r²SCAN ΔSCF on r²SCAN+rVV10 geometries gives a C atom (bonded to O and Ru, and to 3 Mo of the surface) of intact adsorbed RuCpEt(CO)2 on Mo(110) with half a monolayer of O adsorbed at three-fold hollows in a (2×1) pattern (surface concentration Γ = 0.89 nm⁻²) (remark: not checked against measurements) a core-level C 1s binding-energy shift (relative to C bonded to O and Ru in gaseous RuCpEt(CO)2, after adding the adsorbate-free surface's work function) of -2.41 eV, an initial-state part of the C 1s shift (relative to C bonded to O and Ru in gaseous RuCpEt(CO)2, after adding the adsorbate-free surface's work function) of 0.97 eV and a final-state (screening) part of the C 1s shift (relative to C bonded to O and Ru in gaseous RuCpEt(CO)2, after adding the adsorbate-free surface's work function) of -3.38 eV.
r²SCAN ΔSCF predicts that B on Si's site next to interstitial H in 4H-SiC (P63mc) (4H polytype, charge 0, on the Si site with 4 C at 1.89 to 1.90 Å, atom: C with 1 B at 1.65 Å and 3 Si at 1.90 to 1.92 Å, 1.6 Å from the defect) (remark: such values missed their lab check) has a core-level C 1s binding-energy shift (relative to the same site in the perfect crystal) of 0.15 eV, a core-level C 1s binding-energy shift (relative to the mean over C's sites in the perfect crystal) of 0.18 eV, an initial-state part of the C 1s shift (relative to the same site in the perfect crystal) of 0.18 eV and a final-state (screening) part of the C 1s shift (relative to the same site in the perfect crystal) of -0.03 eV.